1. La3AgGeS7 in P63, (10-10) surface, ending in S over S and La: r2SCAN meta-GGA outer atoms move out from slab middle (S) -0.03 Å
2. Ga4SnSb2Se(101) in I-42m, No. 121, outermost layer half a layer of Sn, subsurface Ga: r2SCAN+rVV10 tensile surface stress averaged over directions 1.0 N/m